We ran r2SCAN on PbMnIrO6 (P-31c) and found that its mean local plus induced spin moment per Mn atom is 2.69 μB and its mean local plus induced spin moment per Ir atom is 2.49 μB.

We ran r2SCAN on Ti2AuGa (P4/mmm) and found that its mean local plus induced spin moment per Ti atom is 0.85 μB.

We ran r2SCAN on Ti2Fe2Rh2InGa (P-4m2) and found that its mean local plus induced spin moment per Fe atom is 2.12 μB.

When Ag2Be2F7 (C2/m) is calculated with r2SCAN, the mean local plus induced spin moment per Ag atom is 0.50 μB.

When Cs3Mn2Br8 (R-3m) is calculated with r2SCAN, the mean local plus induced spin moment per Mn atom is 4.49 μB.

When FeRhSe4 (P21/c) is calculated with r2SCAN, the mean local plus induced spin moment per Fe atom is 2.85 μB.

When Cs2TlCoF6 (Immm) is calculated with r2SCAN+U, the mean local plus induced spin moment per Co atom is 4 μB.

We ran r2SCAN on LaNiIrO6 (P312) and found that its mean local plus induced spin moment per Ni atom is 0.89 μB and its mean local plus induced spin moment per Ir atom is 2.67 μB.